{"compound": "TiSi", "space_group": "Pnma", "system": "vacancy-mediated migration of niobium, Ti-site substitution plus Ti vacancy, b < c < a cell convention", "method": "optB86b-vdW on r2SCAN geometries", "remark": "not checked against measurements; activation energies built on it missed their lab check", "migration energy along [010] [eV]": 3.75, "upper bound on the 3D migration barrier [eV]": 4.24, "E_saddle,max (solute hops) − E_min (solute–vacancy pair) [eV]": 3.75}
{"compound": "clean β-Si3N4(0001) surface", "system": "etch step PF3(g) → F (on 1 Si) + PF2 (on 1 N and 1 Si) (PF3 breaking its P-F bond), supercell cross-section 1.50 nm²", "method": "r2SCAN+rVV10", "remark": "the saddle covers only a later part of the step; the surface is metastable, as it has a lower form; charges from the smooth valence density", "partial charge (Bader) on the reacting silicon at the transition state [e]": 2.88, "partial charge (Bader) on the reacting nitrogen at the transition state [e]": -2.17, "partial charge (Bader) on the reacting phosphorus at the transition state [e]": 2.38, "partial charge (Bader) on the reacting fluorine at the transition state [e]": -0.80}
{"compound": "β-Ga2O3", "space_group": "C2/m", "system": "Fe on Ga's site next to Sn on Ga's site, charge +1, spin 5/2, on the Ga site with 6 O at a mean 2.00 Å and the Ga site with 6 O at a mean 2.00 Å, about C1 symmetry", "method": "hybrid DFT (HSE06)", "total spin-up minus spin-down population of the Fe atoms [electrons]": 4.30, "total spin-up minus spin-down population of the Ga atoms [electrons]": 0.03, "total spin-up minus spin-down population of the O atoms [electrons]": 0.66, "total spin-up minus spin-down population of the Sn atoms [electrons]": 0.00}
{"compound": "HfO2/SiO2 on Si(001)", "system": "O atom (bonded to 4 Hf at 2.10 to 2.50 Å; 5.2 Å from the defect's centre; 3.1 Å into the amorphous HfO2 from the SiO2/HfO2 interface nearest the channel's upper face) at an O vacancy (charge 0; 4.5 Å into the amorphous HfO2 from the SiO2/HfO2 interface nearest the channel's upper face) in a stack", "method": "hybrid DFT (HSE06)", "remark": "one small model of the interface", "O IAO charge (ground state) [e]": -0.81}
{"compound": "WSi2", "space_group": "I4/mmm", "system": "tungsten vacancy", "method": "DFT (PBEsol)", "remark": "the same calculation in r2SCAN missed its lab check on diffusion in compounds", "migration barrier perpendicular to the c axis [eV]": 5.96, "migration energy E_m (∥ c) [eV]": 7.48}
{"compound": "the gas-phase dissociative ionization e⁻ + Zr(NMe2)(OH)3 → Zr(OH)3 + NMe2⁺ (rearranged) + 2 e⁻", "method": "r2SCAN-D4//ωB97X-D3(BJ)", "remark": "not checked against measurements", "reaction threshold energy from thermochemistry at 0 K [eV]": 9.45}
{"compound": "TiN(111) with a full monolayer of NH in the next-layer N positions", "system": "reaction N-H* + Hf(NEtMe)4 → N-Hf(NEtMe)3* + HNEtMe (first ligand exchange), periodic surface cell, 0.93 nm²", "method": "r2SCAN+rVV10", "remark": "not checked against measurements", "pre-reaction adsorption energy, negative when bound [eV]": -1.21, "reaction energy from separated reactants to separated products [eV]": -0.87, "ΔE_rxn from the separated reactants to the separated products, at the most favourable site found [eV]": -1.66, "reaction energy to the adsorbed product state, referenced to the separated reactants, before desorption [eV]": -0.21}
{"compound": "reaction Co(tmeda)Cl2* → Co(CH3N(CH2)CH2CH2N(CH3)CH3)Cl2* + H* on Co/Si-terminated CoSi(100) precovered with 3.8 I per nm²", "system": "1.56 nm² cell, tmeda: tetramethylethylenediamine", "method": "harmonic transition-state theory on RPBE//rev-vdW-DF2", "remark": "the search may have missed a lower arrangement of the layer; may be too fast, as any rise to the separated fragments isn't counted", "log10(k_1/s⁻¹), forward step, T = 200 °C": -10.4, "log10(k_1/s⁻¹), forward step, T = 300 °C": -6.5, "log10(k_1/s⁻¹), forward step, T = 400 °C": -3.8}
{"compound": "O-deficient orthorhombic Pca2_1 Hf0.5Zr0.5O2 with uncompensated vacancies on 3.12% of the O sites", "system": "(001) film, -2% epitaxial strain, one Hf16Zr16O62 SQS supercell", "method": "r2SCAN+rVV10", "cell volume normalized per cation site [Å^3]": 32.49, "average anion off-centring along the polar direction, relative to the fluorite sites [Å]": 0.317, "mean in-plane stress (tensile positive) [GPa]": -9.9}
{"compound": "CaF2(111) surface", "system": "ligand transfer F* + SiHCl(CH3)2 → Cl* + SiHF(CH3)2, which hands Cl to a top Ca atom (originally bonded to 7 F), 1.52 nm^2 surface supercell", "method": "RPBE//r2SCAN+rVV10", "remark": "r2SCAN+rVV10 missed its lab check on barriers; a barrierless path may exist; a lower path may exist", "activation energy from the adsorbed state [eV]": 0.92, "E_TS relative to the separated reactants [eV]": 1.13, "reverse reaction barrier with the products still adsorbed [eV]": 1.26, "max_(i<j) (E_j − E_i) along the reaction path, including desorption [eV]": 1.13}
{"compound": "shorted capacitor of tetragonal (P4mm) PbTiO3 (001) between Ru(0001) electrodes", "system": "11 cation planes thick, ending in TiO2, hcp Ru strained to fit the film, abrupt single-domain model, planes counted from the interface that the polarization points away from", "method": "r2SCAN+rVV10", "remark": "not checked against measurements", "DOS(E_F) of cation plane 7 [per eV per cation]": 0.013, "DOS(E_F) of cation plane 8 [per eV per cation]": 0.00062, "DOS(E_F) of cation plane 9 [per eV per cation]": 0.049, "DOS(E_F) of cation plane 10 [per eV per cation]": 0.018, "DOS(E_F) of cation plane 11 [per eV per cation]": 0.28}
{"compound": "the aqueous cleavage of the Si-C bond of Si(OH)2-CH2 in the ring Si(OH)2CH2(SiH2CH2) (a cluster model of SiC or SiCO) by OH⁻", "system": "3 further explicit waters, etchant at 1 mol/L, associative path", "method": "DLPNO-CCSD(T)/CBS//B3LYP-D4 plus ωB97M-V/SMD solvation", "remark": "this method missed its lab check", "Gibbs free energy of activation ΔG‡ at 25 °C for the greatest climb from the reactants or any previously reached minimum [kJ/mol]": 50.6, "log10 of the reaction rate per bond in 1/s from the Eyring equation at 25 °C with 1 M etchant": 3.9}
{"compound": "InP", "space_group": "F-43m", "system": "ordered alloy with Be on 1 of 8 In sites, neutral In7BeP8 cell of symmetry F-43m, in tension along [111], other stresses relaxed", "method": "DFT (r2SCAN)", "length of the most stretched Be–P bond at 20% tensile strain [Å]": 3.867, "length of the most stretched Be–P bond at 20.6% tensile strain [Å]": 3.914, "length of the most stretched Be–P bond at 21.2% tensile strain [Å]": 3.957, "length of the most stretched Be–P bond at 22.5% tensile strain [Å]": 4.054}
{"compound": "HfZrO4", "space_group": "Pc", "system": "C on O's site next to W on Hf's site, polar orthorhombic phase, Hf and Zr in alternate (001) planes, charge +1, spin 1/2, on the O site with 2 Hf and 1 Zr at a mean 2.11 Å, about C1 symmetry, nucleus: Zr with 6 O at 2.03 to 2.26 Å and 1 C at 2.36 Å, 2.36 Å from the atom with the most spin", "method": "DD-PBE0 on HSE06 geometries", "remark": "hardly checked against measurements for such a metal; this charge is never the stable one; the isotropic part lacks core polarization", "⁹¹Zr anisotropic hyperfine coupling constant b (A∥ = a + 2b) [MHz]": -0.54}
{"compound": "the reaction Mo((CH3)3CN)2(CH3NCH2)(N(CH3)2)* → Mo((CH3)3CN)2(N(CH3)2)* + CH3NCH2* on Si-terminated Mo5Si3(110)", "method": "optB88-vdW//rev-vdW-DF2", "remark": "the same calculation in rev-vdW-DF2 missed its lab check; the barrier may be too low, as DFT didn't follow the whole path", "transition-state energy relative to the adsorbed reactant [eV]": 0.22}
{"compound": "a-InZnO (In:Zn = 1:2)", "system": "24 In atoms, melt-quench model no. 3, without defects", "method": "DFT (r2SCAN)", "remark": "not checked against measurements; a learned potential made the glass", "In 1s XPS binding energy shift from the all-In average (initial-state approximation, mean of the 9 sites coordinated to 5 O) [eV]": 0.11, "In 1s XPS binding energy shift from the all-In average (initial-state approximation, mean of the 14 sites coordinated to 6 O) [eV]": -0.09}